Relaxed structures from a DFT study of these cases, among others:
- the reaction O(surface) + H2S(g) → S(surface) + H2O(g) on initially bare rutile TiO2(110), after replacing 0.9 O per nm² by S
- the reaction O(surface) + 1/2 S2(g) → S(surface) + 1/2 O2(g) on initially bare rutile TiO2(110), after replacing 0.9 O per nm² by S
- the reaction O(surface) + H2S(g) → S(surface) + H2O(g) on initially bare rutile TiO2(110), after replacing 1.7 O per nm² by S
- the reaction O(surface) + 1/2 S2(g) → S(surface) + 1/2 O2(g) on initially bare rutile TiO2(110), after replacing 1.7 O per nm² by S
- the reaction O(surface) + H2S(g) → S(surface) + H2O(g) on initially bare rutile TiO2(110), after replacing 2.6 O per nm² by S
- the reaction O(surface) + 1/2 S2(g) → S(surface) + 1/2 O2(g) on initially bare rutile TiO2(110), after replacing 2.6 O per nm² by S
- the reaction O(surface) + H2S(g) → S(surface) + H2O(g) on initially bare rutile TiO2(110), after replacing 3.5 O per nm² by S
- the reaction O(surface) + 1/2 S2(g) → S(surface) + 1/2 O2(g) on initially bare rutile TiO2(110), after replacing 3.5 O per nm² by S

They can include metastable forms and reference structures, such as a clean host or a free molecule. Learned potentials proposed many of the starting structures, and made any amorphous part.

The surface at one coverage (H12O77STi36), relaxed in r2SCAN+rVV10 with the first 54 atoms held:
126
Lattice="10.9719 0 0 3.3121 10.4601 0 0 0 30" pbc="T T F"
H 0.693 0.504 2
H 3.074 2.247 2
H 5.455 3.991 2
H 7.835 5.734 2
H 10.216 7.477 2
H 12.597 9.221 2
H 6.201 1.511 2.433
O 2.484 1.582 2.391
O 4.865 3.325 2.391
H 8.581 3.255 2.433
H 10.962 4.998 2.433
O 7.245 5.068 2.391
H 2.371 6.741 2.433
O 9.626 6.812 2.391
H 4.751 8.485 2.433
O 12.007 8.555 2.391
H 7.132 10.228 2.433
O 3.415 10.299 2.391
O 6.676 0.872 3.001
O 9.057 2.615 3.001
O 11.438 4.358 3.001
O 2.846 6.102 3.001
O 5.227 7.845 3.001
O 7.608 9.588 3.001
Ti 0 0 4.27
Ti 5.486 0 4.27
O 9.032 0.152 4.27
O 4.321 1.591 4.27
Ti 2.381 1.743 4.27
Ti 7.867 1.743 4.27
O 11.413 1.895 4.27
O 6.701 3.335 4.27
Ti 4.761 3.487 4.27
Ti 10.247 3.487 4.27
O 2.821 3.639 4.27
O 9.082 5.078 4.27
Ti 1.656 5.23 4.27
Ti 7.142 5.23 4.27
O 5.202 5.382 4.27
O 11.463 6.821 4.27
Ti 4.037 6.973 4.27
Ti 9.523 6.973 4.27
O 7.583 7.125 4.27
O 2.871 8.565 4.27
Ti 6.417 8.717 4.27
Ti 11.903 8.717 4.27
O 9.963 8.869 4.27
O 5.252 10.308 4.27
O 6.676 0.872 5.538
O 9.057 2.615 5.538
O 11.438 4.358 5.538
O 2.846 6.102 5.538
O 5.227 7.845 5.538
O 7.608 9.588 5.538
O 2.398 1.741 6.306
O 4.776 3.482 6.308
O 7.153 5.223 6.306
O 9.548 6.96 6.306
O 11.925 8.703 6.308
O 3.332 10.443 6.306
O 8.641 0.694 7.544
Ti 1.185 0.895 7.465
O 11.021 2.438 7.544
Ti 3.567 2.637 7.469
Ti 5.948 4.38 7.469
Ti 8.328 6.125 7.465
O 7.194 7.67 7.544
Ti 10.709 7.868 7.469
O 9.575 9.413 7.544
Ti 13.089 9.611 7.469
O 4.739 1.034 7.557
O 7.117 2.776 7.557
O 2.436 4.189 7.576
O 9.497 4.518 7.558
O 4.804 5.923 7.576
O 11.888 6.265 7.589
O 3.284 7.999 7.589
O 5.671 9.75 7.558
Ti 6.674 0.886 7.679
Ti 9.053 2.631 7.672
Ti 11.435 4.374 7.683
Ti 5.223 7.86 7.683
Ti 7.604 9.604 7.672
Ti 2.845 6.115 7.758
O 0.011 0.003 8.838
O 2.395 1.732 8.838
O 4.779 3.476 8.844
O 7.161 5.222 8.838
O 9.529 6.973 8.838
O 11.912 8.718 8.844
O 6.692 0.861 9.524
O 9.062 2.597 9.52
O 11.435 4.334 9.523
O 5.261 7.848 9.524
O 7.633 9.585 9.52
O 2.861 6.093 9.613
Ti 2.397 1.731 10.635
Ti 4.769 3.488 10.64
Ti 7.16 5.218 10.635
Ti 9.536 6.966 10.635
Ti 11.927 8.696 10.64
Ti 3.326 10.454 10.635
O 2.851 3.586 10.936
O 5.255 5.346 10.936
O 11.441 6.838 10.932
O 2.873 8.599 10.932
O 9.076 0.094 10.961
O 4.309 1.63 10.957
Ti 7.873 1.726 11.007
O 11.455 1.843 10.955
O 6.68 3.367 10.957
Ti 10.232 3.454 10.994
O 9.065 5.107 10.95
Ti 12.593 5.183 11.04
Ti 4.103 7.001 11.04
O 7.631 7.078 10.955
Ti 6.464 8.729 10.994
O 10.017 8.818 10.961
O 5.242 10.341 10.95
Ti 8.824 10.457 11.007
O 6.691 0.863 12.078
O 9.057 2.595 12.073
O 11.407 4.316 12.078
O 5.287 7.87 12.078
O 7.638 9.591 12.073
S 2.861 6.094 12.744

The surface at one coverage (H12O76S2Ti36), relaxed in r2SCAN+rVV10 with the first 54 atoms held:
126
Lattice="10.9719 0 0 3.3121 10.4601 0 0 0 30" pbc="T T F"
H 0.693 0.504 2
H 3.074 2.247 2
H 5.455 3.991 2
H 7.835 5.734 2
H 10.216 7.477 2
H 12.597 9.221 2
H 6.201 1.511 2.433
O 2.484 1.582 2.391
O 4.865 3.325 2.391
H 8.581 3.255 2.433
H 10.962 4.998 2.433
O 7.245 5.068 2.391
H 2.371 6.741 2.433
O 9.626 6.812 2.391
H 4.751 8.485 2.433
O 12.007 8.555 2.391
H 7.132 10.228 2.433
O 3.415 10.299 2.391
O 6.676 0.872 3.001
O 9.057 2.615 3.001
O 11.438 4.358 3.001
O 2.846 6.102 3.001
O 5.227 7.845 3.001
O 7.608 9.588 3.001
Ti 0 0 4.27
Ti 5.486 0 4.27
O 9.032 0.152 4.27
O 4.321 1.591 4.27
Ti 2.381 1.743 4.27
Ti 7.867 1.743 4.27
O 11.413 1.895 4.27
O 6.701 3.335 4.27
Ti 4.761 3.487 4.27
Ti 10.247 3.487 4.27
O 2.821 3.639 4.27
O 9.082 5.078 4.27
Ti 1.656 5.23 4.27
Ti 7.142 5.23 4.27
O 5.202 5.382 4.27
O 11.463 6.821 4.27
Ti 4.037 6.973 4.27
Ti 9.523 6.973 4.27
O 7.583 7.125 4.27
O 2.871 8.565 4.27
Ti 6.417 8.717 4.27
Ti 11.903 8.717 4.27
O 9.963 8.869 4.27
O 5.252 10.308 4.27
O 6.676 0.872 5.538
O 9.057 2.615 5.538
O 11.438 4.358 5.538
O 2.846 6.102 5.538
O 5.227 7.845 5.538
O 7.608 9.588 5.538
O 2.418 1.708 6.302
O 4.795 3.455 6.295
O 7.206 5.199 6.305
O 9.543 6.939 6.327
O 11.932 8.658 6.291
O 3.354 10.436 6.292
Ti 6.037 4.344 7.44
Ti 13.115 9.518 7.422
O 8.642 0.686 7.47
Ti 1.242 0.807 7.464
O 11.036 2.425 7.518
Ti 3.632 2.576 7.453
O 2.447 4.169 7.511
O 4.814 5.925 7.488
O 7.206 7.667 7.52
Ti 10.72 7.766 7.525
O 9.569 9.399 7.526
O 4.749 1.008 7.593
Ti 9.106 2.542 7.609
O 7.127 2.758 7.589
O 9.512 4.484 7.598
Ti 2.891 6.062 7.616
Ti 8.423 6.052 7.583
O 11.906 6.244 7.591
O 3.311 7.996 7.589
O 5.684 9.729 7.59
Ti 6.709 0.83 7.667
Ti 11.492 4.302 7.694
Ti 5.287 7.787 7.676
Ti 7.66 9.524 7.682
O 0.01 0.009 8.828
O 2.391 1.738 8.841
O 4.757 3.478 8.833
O 7.052 5.297 8.818
O 11.892 8.812 8.787
O 9.578 6.937 8.882
O 6.749 0.763 9.528
O 9.106 2.446 9.49
O 11.553 4.263 9.537
O 2.961 6.018 9.497
O 5.359 7.773 9.55
O 7.664 9.456 9.562
O 9.037 4.893 10.396
Ti 2.433 1.703 10.63
Ti 4.754 3.428 10.62
Ti 7.15 5.034 10.642
O 11.738 6.892 10.63
Ti 11.894 8.743 10.587
Ti 3.334 10.408 10.617
Ti 9.871 6.528 10.813
O 4.321 1.576 10.889
O 6.662 3.252 10.934
Ti 10.205 3.315 10.86
Ti 1.844 5.245 10.902
O 5.247 5.268 10.949
O 2.918 8.587 10.865
O 9.135 0.095 11.02
Ti 7.866 1.631 10.999
O 11.484 1.853 11.008
O 2.854 3.552 11.039
Ti 4.132 6.964 10.983
O 10.081 8.688 11.026
Ti 6.42 8.767 11.039
O 5.252 10.33 10.96
Ti 8.892 10.284 11.002
O 9.036 2.607 12.022
O 2.929 6.079 12.049
S 7.834 6.819 11.985
O 6.709 0.776 12.078
O 5.205 7.884 12.087
O 7.612 9.651 12.095
S 10.985 4.949 12.454

The surface at one coverage (H12O75S3Ti36), relaxed in r2SCAN+rVV10 with the first 54 atoms held:
126
Lattice="10.9719 0 0 3.3121 10.4601 0 0 0 30" pbc="T T F"
H 0.693 0.504 2
H 3.074 2.247 2
H 5.455 3.991 2
H 7.835 5.734 2
H 10.216 7.477 2
H 12.597 9.221 2
H 6.201 1.511 2.433
O 2.484 1.582 2.391
O 4.865 3.325 2.391
H 8.581 3.255 2.433
H 10.962 4.998 2.433
O 7.245 5.068 2.391
H 2.371 6.741 2.433
O 9.626 6.812 2.391
H 4.751 8.485 2.433
O 12.007 8.555 2.391
H 7.132 10.228 2.433
O 3.415 10.299 2.391
O 6.676 0.872 3.001
O 9.057 2.615 3.001
O 11.438 4.358 3.001
O 2.846 6.102 3.001
O 5.227 7.845 3.001
O 7.608 9.588 3.001
Ti 0 0 4.27
Ti 5.486 0 4.27
O 9.032 0.152 4.27
O 4.321 1.591 4.27
Ti 2.381 1.743 4.27
Ti 7.867 1.743 4.27
O 11.413 1.895 4.27
O 6.701 3.335 4.27
Ti 4.761 3.487 4.27
Ti 10.247 3.487 4.27
O 2.821 3.639 4.27
O 9.082 5.078 4.27
Ti 1.656 5.23 4.27
Ti 7.142 5.23 4.27
O 5.202 5.382 4.27
O 11.463 6.821 4.27
Ti 4.037 6.973 4.27
Ti 9.523 6.973 4.27
O 7.583 7.125 4.27
O 2.871 8.565 4.27
Ti 6.417 8.717 4.27
Ti 11.903 8.717 4.27
O 9.963 8.869 4.27
O 5.252 10.308 4.27
O 6.676 0.872 5.538
O 9.057 2.615 5.538
O 11.438 4.358 5.538
O 2.846 6.102 5.538
O 5.227 7.845 5.538
O 7.608 9.588 5.538
O 0.014 0.018 6.292
O 2.374 1.746 6.292
O 4.757 3.514 6.28
O 7.167 5.276 6.325
O 9.487 6.975 6.326
O 11.895 8.741 6.281
Ti 3.573 2.682 7.431
Ti 13.047 9.617 7.431
Ti 1.17 0.917 7.47
O 4.729 1.03 7.483
O 7.129 2.785 7.484
Ti 6.017 4.412 7.468
O 9.488 4.534 7.547
O 11.868 6.255 7.484
Ti 10.658 7.812 7.468
O 3.294 8.013 7.484
O 5.662 9.759 7.523
O 8.636 0.722 7.584
Ti 6.673 0.895 7.637
O 11.003 2.466 7.576
O 2.408 4.195 7.584
O 4.78 5.947 7.586
Ti 2.837 6.121 7.637
O 7.165 7.706 7.578
Ti 5.183 7.881 7.594
O 9.562 9.449 7.586
Ti 7.598 9.652 7.593
Ti 9.037 2.675 7.669
Ti 11.397 4.405 7.668
Ti 8.29 6.176 7.694
O 2.393 1.722 8.835
O 4.799 3.357 8.781
O 12.028 8.652 8.781
O 3.342 10.452 8.835
O 7.109 5.157 8.859
O 9.616 6.994 8.859
O 6.649 1.043 9.5
O 2.702 6.187 9.501
O 5.114 7.935 9.529
O 7.567 9.732 9.529
O 9.035 2.742 9.556
O 11.334 4.426 9.556
O 7.547 7.187 10.214
Ti 10.938 0.02 10.63
Ti 2.383 1.791 10.63
Ti 4.761 3.441 10.572
O 4.913 5.28 10.586
Ti 11.959 8.713 10.572
O 10.16 9.122 10.587
Ti 6.368 8.797 10.675
Ti 6.801 5.568 10.799
Ti 9.316 7.41 10.799
Ti 5.591 0.164 10.93
O 9.096 0.171 10.877
O 2.796 3.592 10.876
Ti 3.861 6.931 10.93
O 4.247 1.594 11.042
Ti 7.842 1.932 10.985
O 11.449 1.858 10.979
Ti 10.295 3.435 11.034
O 6.6 3.509 11.029
Ti 12.467 5.32 10.985
O 11.339 6.98 11.029
O 2.903 8.645 11.042
O 5.257 10.314 11.037
S 8.826 5.44 11.997
O 6.7 0.982 12.059
O 9.085 2.586 12.097
O 11.468 4.331 12.097
O 2.745 6.121 12.059
S 5.671 7.197 12.413
S 8.102 8.978 12.414

The surface at one coverage (H12O74S4Ti36), relaxed in r2SCAN+rVV10 with the first 54 atoms held:
126
Lattice="10.9719 0 0 3.3121 10.4601 0 0 0 30" pbc="T T F"
H 0.693 0.504 2
H 3.074 2.247 2
H 5.455 3.991 2
H 7.835 5.734 2
H 10.216 7.477 2
H 12.597 9.221 2
H 6.201 1.511 2.433
O 2.484 1.582 2.391
O 4.865 3.325 2.391
H 8.581 3.255 2.433
H 10.962 4.998 2.433
O 7.245 5.068 2.391
H 2.371 6.741 2.433
O 9.626 6.812 2.391
H 4.751 8.485 2.433
O 12.007 8.555 2.391
H 7.132 10.228 2.433
O 3.415 10.299 2.391
O 6.676 0.872 3.001
O 9.057 2.615 3.001
O 11.438 4.358 3.001
O 2.846 6.102 3.001
O 5.227 7.845 3.001
O 7.608 9.588 3.001
Ti 0 0 4.27
Ti 5.486 0 4.27
O 9.032 0.152 4.27
O 4.321 1.591 4.27
Ti 2.381 1.743 4.27
Ti 7.867 1.743 4.27
O 11.413 1.895 4.27
O 6.701 3.335 4.27
Ti 4.761 3.487 4.27
Ti 10.247 3.487 4.27
O 2.821 3.639 4.27
O 9.082 5.078 4.27
Ti 1.656 5.23 4.27
Ti 7.142 5.23 4.27
O 5.202 5.382 4.27
O 11.463 6.821 4.27
Ti 4.037 6.973 4.27
Ti 9.523 6.973 4.27
O 7.583 7.125 4.27
O 2.871 8.565 4.27
Ti 6.417 8.717 4.27
Ti 11.903 8.717 4.27
O 9.963 8.869 4.27
O 5.252 10.308 4.27
O 6.676 0.872 5.538
O 9.057 2.615 5.538
O 11.438 4.358 5.538
O 2.846 6.102 5.538
O 5.227 7.845 5.538
O 7.608 9.588 5.538
O 10.956 0.007 6.294
O 2.366 1.774 6.274
O 4.786 3.541 6.32
O 7.099 5.235 6.321
O 9.514 7.008 6.274
O 11.917 8.746 6.294
Ti 1.184 0.934 7.428
Ti 10.673 7.883 7.429
O 4.741 1.038 7.467
Ti 3.637 2.673 7.452
O 7.105 2.794 7.536
O 9.494 4.518 7.467
Ti 8.276 6.066 7.452
O 11.888 6.272 7.481
O 3.281 8.016 7.503
Ti 13.067 9.643 7.502
O 5.658 9.745 7.481
O 8.617 0.73 7.595
O 10.996 2.455 7.595
O 2.402 4.216 7.593
Ti 11.431 4.376 7.638
O 4.781 5.968 7.585
Ti 2.796 6.15 7.576
O 7.169 7.707 7.593
Ti 5.212 7.915 7.576
O 9.566 9.443 7.595
Ti 7.605 9.611 7.638
Ti 6.646 0.943 7.662
Ti 9.01 2.673 7.662
Ti 5.905 4.439 7.72
O 2.426 1.613 8.762
O 4.731 3.398 8.849
O 7.25 5.243 8.849
O 9.646 6.901 8.762
O 11.946 8.692 8.842
O 3.336 10.422 8.842
O 11.287 4.455 9.504
O 2.737 6.249 9.548
O 5.13 8.002 9.548
O 7.572 9.769 9.505
O 6.605 1.027 9.55
O 8.941 2.738 9.55
O 5.2 5.398 10.19
Ti 2.394 1.721 10.547
O 2.532 3.558 10.517
Ti 9.553 6.963 10.547
O 7.759 7.386 10.518
Ti 10.964 0.161 10.648
Ti 11.765 8.782 10.647
Ti 4.092 6.911 10.662
O 9.024 0.175 10.783
Ti 4.429 3.782 10.826
Ti 6.974 5.645 10.825
O 11.406 1.92 10.9
Ti 12.453 5.204 10.921
Ti 6.507 8.885 10.921
O 9.954 8.891 10.9
Ti 5.446 0.192 10.991
Ti 7.891 1.723 11.005
Ti 10.088 3.591 10.991
O 11.449 6.902 10.977
O 5.191 10.354 10.978
O 4.217 1.784 11.053
O 8.942 5.244 11.053
S 2.853 8.602 11.916
S 6.454 3.685 12.033
O 6.713 0.832 12.082
O 9.095 2.576 12.082
O 11.335 4.417 12.058
O 7.594 9.713 12.059
S 3.338 5.32 12.418
S 5.835 7.15 12.418

The surface at one coverage (H12O72S6Ti36), relaxed in r2SCAN+rVV10 with the first 54 atoms held:
126
Lattice="10.9719 0 0 3.3121 10.4601 0 0 0 30" pbc="T T F"
H 0.693 0.504 2
H 3.074 2.247 2
H 5.455 3.991 2
H 7.835 5.734 2
H 10.216 7.477 2
H 12.597 9.221 2
H 6.201 1.511 2.433
O 2.484 1.582 2.391
O 4.865 3.325 2.391
H 8.581 3.255 2.433
H 10.962 4.998 2.433
O 7.245 5.068 2.391
H 2.371 6.741 2.433
O 9.626 6.812 2.391
H 4.751 8.485 2.433
O 12.007 8.555 2.391
H 7.132 10.228 2.433
O 3.415 10.299 2.391
O 6.676 0.872 3.001
O 9.057 2.615 3.001
O 11.438 4.358 3.001
O 2.846 6.102 3.001
O 5.227 7.845 3.001
O 7.608 9.588 3.001
Ti 0 0 4.27
Ti 5.486 0 4.27
O 9.032 0.152 4.27
O 4.321 1.591 4.27
Ti 2.381 1.743 4.27
Ti 7.867 1.743 4.27
O 11.413 1.895 4.27
O 6.701 3.335 4.27
Ti 4.761 3.487 4.27
Ti 10.247 3.487 4.27
O 2.821 3.639 4.27
O 9.082 5.078 4.27
Ti 1.656 5.23 4.27
Ti 7.142 5.23 4.27
O 5.202 5.382 4.27
O 11.463 6.821 4.27
Ti 4.037 6.973 4.27
Ti 9.523 6.973 4.27
O 7.583 7.125 4.27
O 2.871 8.565 4.27
Ti 6.417 8.717 4.27
Ti 11.903 8.717 4.27
O 9.963 8.869 4.27
O 5.252 10.308 4.27
O 6.676 0.872 5.538
O 9.057 2.615 5.538
O 11.438 4.358 5.538
O 2.846 6.102 5.538
O 5.227 7.845 5.538
O 7.608 9.588 5.538
O 10.928 0.01 6.279
O 2.374 1.781 6.257
O 4.773 3.542 6.308
O 7.101 5.241 6.308
O 9.514 7.038 6.277
O 11.917 8.742 6.314
Ti 1.153 0.902 7.371
Ti 3.615 2.682 7.445
O 9.498 4.518 7.433
Ti 8.307 6.083 7.422
O 5.66 9.736 7.441
O 4.739 1.044 7.459
O 7.106 2.8 7.504
O 11.896 6.277 7.469
Ti 10.687 7.927 7.498
O 3.273 8.004 7.515
O 8.613 0.747 7.604
O 11 2.469 7.6
Ti 9.028 2.663 7.59
O 2.397 4.221 7.606
Ti 11.423 4.394 7.643
O 4.773 5.97 7.593
Ti 2.785 6.16 7.569
O 7.166 7.708 7.598
Ti 5.207 7.902 7.578
O 9.547 9.457 7.6
Ti 7.587 9.614 7.585
Ti 13.017 9.611 7.597
Ti 6.631 0.967 7.658
Ti 5.92 4.44 7.692
O 2.428 1.609 8.73
O 9.682 6.816 8.736
O 4.746 3.402 8.837
O 7.234 5.231 8.834
O 3.423 10.381 8.779
O 11.906 8.749 8.89
O 8.936 2.813 9.507
O 11.292 4.539 9.522
O 7.496 9.787 9.484
O 6.578 1.1 9.566
O 2.671 6.263 9.609
O 5.099 8.002 9.558
O 5.178 5.401 10.206
O 9.756 8.907 10.408
O 9.132 0.374 10.483
Ti 2.385 1.704 10.502
O 2.569 3.557 10.488
Ti 9.463 7.024 10.504
O 7.662 7.349 10.46
Ti 10.998 0.153 10.585
Ti 4.05 6.918 10.682
Ti 5.348 0.125 10.842
O 11.438 1.928 10.822
Ti 4.445 3.753 10.792
Ti 6.969 5.606 10.8
Ti 7.958 1.856 10.885
Ti 6.436 8.852 10.938
Ti 11.539 9.198 10.86
O 4.228 1.753 11.031
Ti 10.106 3.666 10.954
Ti 12.534 5.136 10.974
O 8.895 5.227 11.024
O 5.235 10.371 10.984
S 11.296 7.081 11.945
S 2.835 8.716 11.858
O 9.115 2.617 12.034
S 6.455 3.576 12
O 7.607 9.676 12.016
O 11.389 4.298 12.066
S 5.811 7.145 12.44
S 7.124 0.233 12.473
S 3.389 5.288 12.452

The surface at one coverage (H12O69S9Ti36), relaxed in r2SCAN+rVV10 with the first 54 atoms held:
126
Lattice="10.9719 0 0 3.3121 10.4601 0 0 0 30" pbc="T T F"
H 0.693 0.504 2
H 3.074 2.247 2
H 5.455 3.991 2
H 7.835 5.734 2
H 10.216 7.477 2
H 12.597 9.221 2
H 6.201 1.511 2.433
O 2.484 1.582 2.391
O 4.865 3.325 2.391
H 8.581 3.255 2.433
H 10.962 4.998 2.433
O 7.245 5.068 2.391
H 2.371 6.741 2.433
O 9.626 6.812 2.391
H 4.751 8.485 2.433
O 12.007 8.555 2.391
H 7.132 10.228 2.433
O 3.415 10.299 2.391
O 6.676 0.872 3.001
O 9.057 2.615 3.001
O 11.438 4.358 3.001
O 2.846 6.102 3.001
O 5.227 7.845 3.001
O 7.608 9.588 3.001
Ti 0 0 4.27
Ti 5.486 0 4.27
O 9.032 0.152 4.27
O 4.321 1.591 4.27
Ti 2.381 1.743 4.27
Ti 7.867 1.743 4.27
O 11.413 1.895 4.27
O 6.701 3.335 4.27
Ti 4.761 3.487 4.27
Ti 10.247 3.487 4.27
O 2.821 3.639 4.27
O 9.082 5.078 4.27
Ti 1.656 5.23 4.27
Ti 7.142 5.23 4.27
O 5.202 5.382 4.27
O 11.463 6.821 4.27
Ti 4.037 6.973 4.27
Ti 9.523 6.973 4.27
O 7.583 7.125 4.27
O 2.871 8.565 4.27
Ti 6.417 8.717 4.27
Ti 11.903 8.717 4.27
O 9.963 8.869 4.27
O 5.252 10.308 4.27
O 6.676 0.872 5.538
O 9.057 2.615 5.538
O 11.438 4.358 5.538
O 2.846 6.102 5.538
O 5.227 7.845 5.538
O 7.608 9.588 5.538
O 7.125 5.271 6.245
O 10.957 0.047 6.257
O 2.401 1.787 6.306
O 4.718 3.482 6.29
O 9.546 7.026 6.289
O 11.873 8.729 6.297
Ti 1.201 0.95 7.45
O 7.111 2.756 7.443
Ti 5.886 4.368 7.408
O 9.507 4.515 7.441
Ti 8.35 6.172 7.411
O 3.295 8 7.446
Ti 13.062 9.601 7.423
O 4.726 1.039 7.525
O 11.876 6.28 7.492
O 5.683 9.748 7.452
O 8.621 0.741 7.607
Ti 6.643 0.921 7.573
O 10.983 2.48 7.597
Ti 9.026 2.652 7.575
O 2.392 4.234 7.575
Ti 11.392 4.427 7.586
O 4.792 5.973 7.597
Ti 2.805 6.159 7.567
O 7.162 7.705 7.603
Ti 5.207 7.88 7.594
O 9.531 9.457 7.585
Ti 7.554 9.654 7.602
Ti 3.528 2.669 7.689
Ti 10.682 7.913 7.672
O 7.263 5.067 8.674
O 3.449 10.304 8.713
O 2.374 1.669 8.846
O 4.851 3.484 8.806
O 9.54 6.875 8.807
O 11.993 8.71 8.819
O 11.321 4.584 9.549
O 2.707 6.314 9.531
O 6.536 1.027 9.553
O 8.888 2.831 9.556
O 5.118 8.067 9.563
O 7.453 9.761 9.605
O 2.81 3.765 10.18
O 9.945 8.875 10.21
O 11.182 1.928 10.346
Ti 7.175 5.155 10.438
O 7.419 7.062 10.411
Ti 10.891 0.038 10.485
O 9.082 0.361 10.52
O 5.338 5.586 10.489
Ti 2.006 2.162 10.788
Ti 10.192 3.613 10.809
Ti 4.601 3.892 10.76
Ti 1.759 5.268 10.782
Ti 4.003 7.197 10.822
Ti 9.259 7.18 10.768
Ti 11.746 9.07 10.761
Ti 8.895 10.431 10.766
Ti 7.812 1.949 10.88
Ti 6.504 8.657 10.905
O 6.567 3.463 10.988
O 9.033 5.251 10.997
O 13.68 8.692 10.971
S 4.243 1.817 11.822
S 1.792 0.067 11.874
S 11.349 7.018 11.956
S 11.883 3.64 12.436
S 3.363 5.392 12.441
S 7.168 0.152 12.455
S 8.165 8.721 12.498
S 8.997 2.647 12.642
S 5.185 7.658 12.657
